| crystal | space group | system | theory | remark | computed electronic band gap [eV] | experimental value |
|---|---|---|---|---|---|---|
| Cd2Pb2S3Se | P3m1, #156 | on the lattice of Cd2Hg2S3Se | PBE0 | - | 2.02 | - |
| Hf2SnSiO8 | I-4m2 | - | DFT (PBEsol) | - | 3.47 | - |
| CsAgO | I4/mmm, #139 | - | DFT (PBEsol) | - | 1.38 | - |
| AuAlCr4S8 | F-43m, #216 | spins alternating (001) planes | mBJ | - | 1.33 | - |
| Cu2Ni3Sn2 | Cm, #8 | +1.2% biaxial strain in the (100) plane | DFT (PBE) | - | 0.00 | - |
| ZnTlGaO4 | R3m, #160 | -1% uniaxial strain along [11-20] | DFT (PBE) | - | 0.34 | - |
| AgAuSe | Cmcm, #63 | on the lattice of AgAuS | DFT (PBE) | doubtful: the gap is so narrow that the bands may be crossed or inverted | 0.05 | - |
| Y2ScAlO6 | P-6m2, #187 | at 6 GPa | DFT (PBEsol) | - | 3.14 | - |
| NiTi2S2Se2 | C2/m | - | r2SCAN+rVV10 | - | 0.00 | - |
| ordered Ge0.5Si0.5O2 | Imm2, #44 | at 2.5 GPa | revPBE | - | 4.50 | - |
| Na3V6N11 | P4bm, #100 | at 10 GPa | DFT (PBEsol) | - | 0.00 | - |
| CaTiO3 | Amm2, #38 | - | PBE+U | - | 2.31 | CaTiO3 (Pnma): band gap 3.4 eV |
| LaCoO2Se | Pmm2, #25 | on the lattice of LaCoO2S | DFT (PBE) | - | 0.00 | - |
| LiSbO2 | P4mm | +1.6% uniaxial strain along [110], other dimensions held | HSE06@PBE | doubtful: the step to a band edge, which was taken from another method's bands, may not hold here | 1.89 | - |
| MgSn5Se6 | Cmm2, #35 | - | HSE06 hybrid DFT | - | 0.00 | - |
| Mo4S5Se3 | Pm | Pm order with 55% unlike pairs | HSE06 hybrid DFT | - | 1.24 | - |
| TiWAl | Fmm2, #42 | -2.4% uniaxial strain along [010] | PW91 | - | 0.00 | - |
| GeBi2Te4 | - | free-standing 2D crystal, +0.5% biaxial strain in its plane | HSE06 hybrid DFT | - | 0.65 | - |
| TaNb7N8 | Pmm2 | +4.5% uniaxial strain along [010] | r2SCAN meta-GGA | - | 0.00 | - |
| Hf3CN2 | P-3m1, #164 | -2% uniaxial strain along [0001] | optB88-vdW | - | 0.00 | - |
| Ga2AlAs2Sb | P3m1 | +1.5% uniaxial strain along [11-20], other dimensions held | PBE0+D3(BJ)-ATM | - | 1.16 | - |
| LaYAl2O6 | I-42m, #121 | - | HSE06 hybrid DFT | - | 5.20 | - |
| Hf2Zr2SnO10 | R-3m | - | DFT (PBEsol) | - | 2.82 | - |
| K5CuSe3 | P-62m, #189 | - | r2SCAN meta-GGA | - | 0.88 | - |